First-principles data

We ran ωB97X-D3(BJ) on the gas-phase ligand exchange Ni(CH2CHCH2)Cp + Al(N(CH3)2)3 → Ni(N(CH3)2)Cp + Al(CH2CHCH2)(N(CH3)2)2 and found that its Ni-N distance (new bond in the first product) is 1.79 Å, its Ni-N Mayer bond order (new bond in the first product) is 1.02, its Hirshfeld charge on the Ni in the first product is 0.25 e, its Al-C distance (new bond in the second product) is 1.96 Å, its Al-C Mayer bond order (new bond in the second product) is 1.14 and its Hirshfeld charge on the Al in the second product is 0.56 e.